Computed values

An N atom (in C6H18HfN3; bonded to 2 C and Hf; one of 3 alike) of the adsorbed product of the step O-H* + Hf(NMe2)4 → O-Hf(NMe2)3* + HNMe2 on Ge(100)(2×1) with 0.5 ML OH and 0.5 ML H paired on each dimer, with OH confined to one side of the row (adsorbed at an areal density of 0.78/nm²) was studied in PBEsol ΔSCF on r2SCAN+rVV10 geometries (remark: its lab check passed, but had no case like this; the product may have lower forms), where its core-level N 1s binding energy (from the vacuum level of the adsorbate-free surface, calibrated to one measured line) equals 402.71 eV.

thermal atomic layer deposition of Mo on Mo(110) from Mo(PF3)6 and N2O, with Mo(PF3)6 dosed first (doses: 10 Pa for 2 s then 100 Pa for 10 s, with 5 s purges) was studied in a mean-field microkinetic model on optB88-vdW//rev-vdW-DF2 (worse than guessing on published processes) (remark: this model missed its lab check; saturation is unsure, as dense layers rebuild the surface; no growth of Mo, with solid MoO2 favoured; that may be false, as this functional puts deposition too far uphill), where its net Mo growth per cycle (100 °C) equals 0.00 atoms/nm², its net Mo growth per cycle (200 °C) equals 0.00 atoms/nm², its net Mo growth per cycle (300 °C) equals 0.00 atoms/nm² and its net Mo growth per cycle (400 °C) equals 0.00 atoms/nm².

Within r2SCAN+rVV10, the band of the skeletal bend at Hf bonded to three N and O (mixed with the skeletal bend at N bonded to two C and Hf; torsion of CH3 bonded to N; one mode per cell) at the reacting site after the step O-H* + Hf(NEtMe)4 → O-Hf(NEtMe)3* + HNEtMe on a-SiO2 surface at a coverage of 4.1 OH/nm² (1.5 nm² surface cell) (remark: one small patch, and a learned potential made the glass; the product may have lower forms; less sure, as it couples to atoms that were held) is found to have a share of the named motion in the band of 22 %.

An O atom (bonded to 1 In, 1 Ga and 2 Zn; 2.92 Å from the defect) at an O vacancy holding one H (charge -1; as H on metal; the missing O was bonded to 2 In, 1 Ga and 1 Zn; nearest metals In at 1.6 Å, In at 2.0 Å, Zn at 2.2 Å, Ga at 3.3 Å and Ga at 3.4 Å) in amorphous InGaZnO4 was studied in r2SCAN (remark: not checked against measurements; a learned potential made the glass; metals trap two of the electrons, and in HSE06 such forms are almost never as stable as charge +1; without the cell's charged background, about 0.2 eV higher per unit of positive charge; with the core hole its sign may differ), where its initial-state O 1s binding-energy shift (relative to its element's mean in the defect-free film) equals -0.04 eV and its initial-state O 1s binding-energy shift (relative to the same atom without the defect) equals -0.09 eV.

the gas-phase dissociation HfCp(NH2)2 → HfCp(NH2) + NH2 was studied in PBE0-D3(BJ)//ωB97X-D3(BJ) (remark: not checked against measurements), where its bond dissociation energy at 0 K equals 4.39 eV.

Within PBE0-D3(BJ)/SMD//B3LYP-D4, the transformation of H2O2 plus GeHF2(GeH3) into H2O plus GeHF2(OGeH3) under aqueous conditions (non-ionized species at 1 mol·L⁻¹ in pure water, solvent not modeled explicitly) (remark: checked against only a few measurements) is found to have a Gibbs energy of reaction at 25 °C of -351.6 kJ/mol.

Within r2SCAN, orthorhombic SrCdGe (strontium cadmium germanide) (Pnma, No. 62) (r2SCAN-relaxed structure, b < a < c) (remark: its Fermi surface is small, so slight doping could change this greatly) is found to have a ballistic conductance per area (across the (111) plane) of 0.0461 ×10¹⁵ S/m².

Within r2SCAN, S_Ru substitutional defect at the coincidence-site interface of RuAl(110) and cubic (3C) SiC(111) with Si termination (Γ = 1/1.64 atoms/nm², 13:20 interface supercell, twisted by 16.1°, SiC lattice strained 0.8% and -1.3%) (remark: not checked against measurements; an idealized interface, with no sites tried inside the SiC; the host has moments that may be an artifact; includes a transfer of charge that parted faces wouldn't have) is found to have a free-surface segregation energy from a substitutional site in bulk RuAl (negative if bound) (solute on the SiC fracture surface) of -3.74 eV.

Within r2SCAN, diffusion of interstitial He in hexagonal tantalum nitride (P-6m2, No. 187) (highest saddle point along the three-dimensional migration path, He adjacent to 2 Ta and 3 N) is found to have a vibrational energy ħω of He in the fixed host (lower of two modes across the path) of 99 meV and a vibrational energy ħω of He in the fixed host (higher of two modes across the path) of 182 meV.

a superlattice of alternating rutile TiO2 and GeO2 layers in the (101) orientation (2/1 cation-plane stacking, zero stress, P21/c symmetry) was studied in DD-PBE0 on r2SCAN+rVV10 geometries (remark: not checked against measurements), where its calculated band gap equals 3.49 eV.

gaseous WCl2Br3 (name: tribromodichlorotungsten) was studied in ωB97X-D3(BJ), where its lowest Hirshfeld spin population on one Cl atom equals -0.01, its highest Hirshfeld spin population on one Cl atom equals 0.08, its lowest Hirshfeld spin population on one Br atom equals 0.04 and its highest Hirshfeld spin population on one Br atom equals 0.08.

Ta replacing Cd in wurtzite cadmium selenide was studied in DD-RSH-CAM, where its emission width at 300 K (hole capture at charge +1) equals 0.34 eV.